First-principles data

wurtzite ZnO co-doped with Na (16.7% of cation sites) and B (16.7% of cation sites) (relaxed lattice parameters and positions (zero stress), one Zn$_{32}$Na$_{8}$B$_{8}$O$_{48}$ SQS, no configurational averaging) was studied in r2SCAN+rVV10, where its O effective coordination number equals 2.3 and its mean bond length around O equals 1.671 Å.
Within r2SCAN+rVV10, polar orthorhombic Hf$_{0.5}$Zr$_{0.5}$O$_{2}$ (space group 29) with cation-site Ba at 3.12% and compensating O vacancies on 1.56% of the O sublattice (-2% biaxial strain relative to the polar phase's (111) plane, lowest-energy orientation for this phase, one Zr$_{16}$Hf$_{15}$BaO$_{63}$ SQS cell) is found to have an O effective coordination number of 3.3 and a mean bond length around O of 2.123 Å.
Within r2SCAN+rVV10, orthorhombic antipolar Hf$_{0.25}$Zr$_{0.75}$O$_{2}$ (space group No. 61, Pbca) containing strontium on 3.12% of its cation sites and charge-balancing oxygen vacancies on 1.56% of its O sites (relaxed lattice parameters and positions (zero stress), one Zr$_{24}$Hf$_{7}$SrO$_{63}$ SQS, no configurational averaging) is found to have an O effective coordination number of 3.4 and a mean bond length around O of 2.142 Å.
aluminum and hydrogen co-doped monoclinic Hf$_{0.5}$Zr$_{0.5}$O$_{2}$ (P21/c) with cation-site and anion-site dopant fractions of 3.12% and 1.56% respectively (relaxed lattice parameters and positions (zero stress), one Zr$_{16}$Hf$_{15}$AlO$_{63}$H SQS, no configurational averaging) was studied in r2SCAN+rVV10, where its O effective coordination number equals 3.4, its mean bond length around O equals 2.124 Å, its H effective coordination number equals 2.2 and its mean bond length around H equals 2.115 Å.